formula  symmetry  case  theory  remark  result
Ca2CrN3  P-1  (100) surface, 4.7 Å film  optB86b-vdW  doubtful: it includes the strain energy of another functional's geometry  specific surface energy 1.12 J/m²
Cd2HgS4Sn  I-4  -  PET-OMAD-S (machine-learned potential)  -  formation enthalpy -0.38 eV per atom